amorphous SiO₂ with 4.1 OH per 100 Å² of surface, bis(ethylcyclopentadienyl)ruthenium adsorbed on a full inhibitor layer of methanesulfonic acid (bound by MeSO3H + OH* → CH3SO3* + H2O; 3.4 per nm²), less one molecule per cell,, 1.45 nm² slab cell, gas phase at 10 Pa | transition-state theory on r2SCAN+rVV10 (remark: not checked against measurements; one patch of a glass that a learned potential made; the slab has a lower form; with estimated vibrations) | log10(equilibrium coverage) of the molecularly adsorbed species at 250 °C, as a fraction of sites and with reactions neglected: -6.8
amorphous Si3N4 with 4.3 NH2 and 4.3 NH per nm², MoO2Cl2 adsorbed on a full inhibitor layer of butylamine (bound by BuNH2 → C4H11N*; 1.7 per nm²), less one molecule per cell,, 1.16 nm² cell, gas at 10 Pa | transition-state theory on r2SCAN+rVV10 (remark: not checked against measurements; one patch of a glass that a learned potential made; the slab has a lower form; with estimated vibrations) | log10(equilibrium coverage) of the molecularly adsorbed species at 400 °C, as a fraction of sites and with reactions neglected: -1.6
OH-covered Cu₂O(100) (5.6 bridging OH per nm²), a model for native Cu oxide, bis(ethylcyclopentadienyl)ruthenium adsorbed on a full inhibitor layer of bis(dimethylamino)dimethylsilane (bound by SiMe2(NMe2)2 + H* → SiC4H12N* + C2H7N; 1.4 per nm²), less one molecule per cell,, 1.43 nm² slab cell, gas phase at 10 Pa | transition-state theory on HSE06-D3(BJ)//r2SCAN+rVV10 (remark: not checked against measurements; with estimated vibrations) | log10(equilibrium coverage) of the molecularly adsorbed species at 250 °C, as a fraction of sites and with reactions neglected: -1.4
clean W(110), dicarbonyl(methylcyclopentadienyl)(nitrosyl)molybdenum adsorbed on a full inhibitor layer of acetic acid (bound by AcOH → C2H3O2* + ½ H2; 7.4 per nm²), less one molecule per cell,, 1.48 nm² slab cell, gas phase at 10 Pa | transition-state theory on optB88-vdW//r2SCAN+rVV10 (remark: not checked against measurements; with estimated vibrations) | log10(equilibrium coverage) of the molecularly adsorbed species at 250 °C, as a fraction of sites and with reactions neglected: -8.8
clean Ru(0001), pentakis(dimethylamido)tantalum adsorbed on a full inhibitor layer of acetic acid (bound by AcOH → C2H3O2* + ½ H2; 7.6 per nm²), less one molecule per cell,, 1.57 nm² slab cell, gas phase at 10 Pa | transition-state theory on rev-vdW-DF2//r2SCAN+rVV10 (remark: not checked against measurements; with estimated vibrations) | log10(equilibrium coverage) of the molecularly adsorbed species at 250 °C, as a fraction of sites and with reactions neglected: -11.7
clean Cu(111), bis(ethylcyclopentadienyl)ruthenium adsorbed on a full inhibitor layer of methanethiol (bound by MeSH → CH3S* + ½ H2; 6.1 per nm²), 1.48 nm² slab cell, gas phase at 10 Pa | transition-state theory on r2SCAN+rVV10 (remark: not checked against measurements; with estimated vibrations) | log10(equilibrium coverage) of the molecularly adsorbed species at 250 °C, as a fraction of sites and with reactions neglected: -7.9
amorphous Al₂O₃ with 7.2 OH per 100 Å² of surface, bis(cyclopentadienyl)dihydridomolybdenum adsorbed on a full inhibitor layer of bis(dimethylamino)dimethylsilane (bound by SiMe2(NMe2)2 + H* → SiC4H12N* + C2H7N; 1.8 per nm²), less one molecule per cell,, 1.11 nm² slab cell, gas phase at 10 Pa | transition-state theory on ωB97M-V//r2SCAN+rVV10 (remark: not checked against measurements; one patch of a glass that a learned potential made; the slab has a lower form; with estimated vibrations) | log10(equilibrium coverage) of the molecularly adsorbed species at 250 °C, as a fraction of sites and with reactions neglected: -2.0
amorphous HfO₂ with 6.7 OH per 100 Å² of surface, acetic acid adsorbed, 1.19 nm² slab cell, gas phase at 10 Pa | transition-state theory on optB88-vdW//r2SCAN+rVV10 (remark: not checked against measurements; one patch of a glass that a learned potential made) | log10(equilibrium coverage) of the molecularly adsorbed species at 250 °C, as a fraction of sites and with reactions neglected: -1.3
amorphous InGaZnO4 with 6.9 OH per nm², HfCl4 adsorbed, 1.16 nm² cell, gas at 10 Pa | transition-state theory on r2SCAN+rVV10 (remark: not checked against measurements; includes a rearrangement of the surface; one patch of a glass that a learned potential made; the adsorbed molecule has a nearly broken bond; the slab has a lower form) | log10(equilibrium coverage) of the molecularly adsorbed species at 250 °C, as a fraction of sites and with reactions neglected: 0.0
amorphous Ta₂O₅ with 4.7 OH per 100 Å² of surface, butylphosphonic acid adsorbed, 1.27 nm² slab cell, gas phase at 10 Pa | transition-state theory on ωB97M-V//r2SCAN+rVV10 (remark: not checked against measurements; one patch of a glass that a learned potential made; the slab has a lower form) | log10(equilibrium coverage) of the molecularly adsorbed species at 250 °C, as a fraction of sites and with reactions neglected: 0.0
TiN(100) (clean surface), tricarbonyl(trimethylenemethane)ruthenium adsorbed on a full inhibitor layer of bis(dimethylamino)dimethylsilane (bound by SiMe2(NMe2)2 → SiC4H12N* + C2H6N*; 1.1 per nm²), 1.78 nm² slab cell, gas phase at 10 Pa | transition-state theory on r2SCAN+rVV10 (remark: not checked against measurements; its electronic state is in doubt; with estimated vibrations) | log10(equilibrium coverage) of the molecularly adsorbed species at 250 °C, as a fraction of sites and with reactions neglected: -6.1
AlN(0001) surface terminated by NH₂ on three quarters of the top Al and by NH₃ on the remaining quarter, tetraisopropoxohafnium adsorbed, 1.00 nm² slab cell, gas phase at 10 Pa | transition-state theory on HSE06-D3(BJ)//r2SCAN+rVV10 (remark: not checked against measurements; crowded by its periodic images; the polar slab has an unscreened field) | log10(equilibrium coverage) of the molecularly adsorbed species at 250 °C, as a fraction of sites and with reactions neglected: -3.9
clean Mo(110), MoCl5 adsorbed on a full inhibitor layer of acetic acid (bound by AcOH → C2H3O* + O* + ½ H2; 3.9 per nm²), less one molecule per cell,, 1.54 nm² slab cell, gas phase at 10 Pa | transition-state theory on r2SCAN+rVV10 (remark: not checked against measurements; with estimated vibrations) | log10(equilibrium coverage) of the molecularly adsorbed species at 400 °C, as a fraction of sites and with reactions neglected: 0.0
amorphous TiO2 with 4.1 OH per nm², tricarbonyl(trimethylenemethane)ruthenium adsorbed on a full inhibitor layer of acetic acid (bound by AcOH + OH* → C2H3O2* + H2O; 4.1 per nm²), 1.46 nm² cell, gas at 10 Pa | transition-state theory on rev-vdW-DF2//r2SCAN+rVV10 (remark: not checked against measurements; one patch of a glass that a learned potential made; with estimated vibrations) | log10(equilibrium coverage) of the molecularly adsorbed species at 250 °C, as a fraction of sites and with reactions neglected: -7.9